Calculations on the (112) surface of LaAlN2 (space group Pnma) with r2SCAN yield a r2SCAN molecular adsorption energy of CH4 of -0.23 eV.
Calculations on a (301)-oriented surface of SiSe2 (silicon(IV) selenide) (space group I-42d, #122) with r2SCAN yield a r2SCAN molecular adsorption energy of CH4 of -0.06 eV.
Calculations on the (110) surface of ScZr3Ru4Te4 (space group P-43m) with r2SCAN yield a r2SCAN molecular adsorption energy of CH4 of -0.25 eV.
With r2SCAN, we obtain for Sr6ZrO8(111) surface (space group Fm-3m, #225) a r2SCAN molecular adsorption energy of CH4 of -0.28 eV.
Calculations on Er11Ni8Bi11(001) surface (space group C2, #5) with r2SCAN yield a r2SCAN molecular adsorption energy of CH4 of -0.20 eV.
Calculations on Ca2PtCuAs2(10-12) surface (space group P-6m2, #187) with r2SCAN yield a r2SCAN molecular adsorption energy of CH4 of -0.15 eV.
With r2SCAN, we obtain for the (001) surface of Na17CaMg18RhBi17 (space group Cm) a r2SCAN molecular adsorption energy of CH4 of -0.08 eV.
Calculations on Y5Ta2O12(11-2) surface (space group C2/m, #12) with r2SCAN yield a r2SCAN molecular adsorption energy of CH4 of -0.21 eV.
Calculations on Cr3Nb9S16(10-10) surface (space group P-6, #174) with r2SCAN yield a r2SCAN molecular adsorption energy of CH4 of -0.31 eV.
With r2SCAN, we obtain for MgHf23C12N12(001) surface (space group Pm, #6) a r2SCAN molecular adsorption energy of CH4 of -0.14 eV.
Calculations on Co2NiIr(010) surface (space group Cmcm, #63) with r2SCAN yield a r2SCAN molecular adsorption energy of CH4 of -0.09 eV.
With r2SCAN, we obtain for the (101) surface of LuNiSn (space group Pnma) a r2SCAN molecular adsorption energy of CH4 of -0.28 eV.
Calculations on SmIrIn(0001) surface (space group P63mc, #186) with r2SCAN yield a r2SCAN molecular adsorption energy of CH4 of -0.13 eV.
Calculations on Rh5Bi8(100) surface (space group P-1, #2) with r2SCAN yield a r2SCAN molecular adsorption energy of CH4 of -0.34 eV.
With r2SCAN, we obtain for a (01-14)-oriented surface of SrO (strontium monoxide) (space group P-3m1, #164) a r2SCAN molecular adsorption energy of CH4 of -0.18 eV.
Calculations on a (110)-oriented surface of GaTaO4 (gallium orthotantalate) (space group I41md, #109) with r2SCAN yield a r2SCAN molecular adsorption energy of CH4 of -0.15 eV.
Calculations on Li8HfO6(2-1-13) surface (space group R-3, #148) with r2SCAN yield a r2SCAN molecular adsorption energy of CH4 of -0.10 eV.
Calculations on a (111)-oriented surface of NiB (nickel monoboride) (space group Cmcm, #63) with r2SCAN yield a r2SCAN molecular adsorption energy of CH4 of -0.06 eV.
Calculations on trirutile-type magnesium ditantalate(100) surface with r2SCAN yield a r2SCAN molecular adsorption energy of CH4 of -0.13 eV.
Calculations on HfNiGe(101) surface (space group Pnma, #62) with r2SCAN yield a r2SCAN molecular adsorption energy of CH4 of -0.27 eV.
Calculations on Chevrel-phase PrMo6S8(11-20) surface with r2SCAN yield a r2SCAN molecular adsorption energy of CH4 of -0.25 eV.
Calculations on Ta2Ga5Al(112) surface (space group P-4m2, #115) with r2SCAN yield a r2SCAN molecular adsorption energy of CH4 of -0.15 eV.
With r2SCAN, we obtain for Sc3Hf2Sn3(0001) surface (space group P63/mcm, #193) a r2SCAN molecular adsorption energy of CH4 of -0.26 eV.
With r2SCAN, we obtain for the (010) surface of La3Ru (space group Pnma) a r2SCAN molecular adsorption energy of CH4 of -0.10 eV.
With r2SCAN, we obtain for Sr11Ta3O18(100) surface (space group C2/c, #15) a r2SCAN molecular adsorption energy of CH4 of -0.20 eV.
With r2SCAN, we obtain for LaRu(010) surface (space group Cmcm, #63) a r2SCAN molecular adsorption energy of CH4 of -0.11 eV.
Calculations on Ti5Si3B(0001) surface (space group P63/mcm, #193) with r2SCAN yield a r2SCAN molecular adsorption energy of CH4 of -0.35 eV.
Calculations on ScNiGa2(010) surface (space group Cmcm, #63) with r2SCAN yield a r2SCAN molecular adsorption energy of CH4 of -0.27 eV.
With r2SCAN, we obtain for ScCo2B2(001) surface (space group I4/mmm, #139) a r2SCAN molecular adsorption energy of CH4 of -0.25 eV.
Calculations on the (011) surface of LaTh2Ni (space group Pnma) with r2SCAN yield a r2SCAN molecular adsorption energy of CH4 of -0.18 eV.
Calculations on the (100) surface of LuScCu4 (space group F-43m) with r2SCAN yield a r2SCAN molecular adsorption energy of CH4 of -0.32 eV.
With r2SCAN, we obtain for Sr3TiO5(101) surface (space group P4/ncc, #130) a r2SCAN molecular adsorption energy of CH4 of -0.23 eV.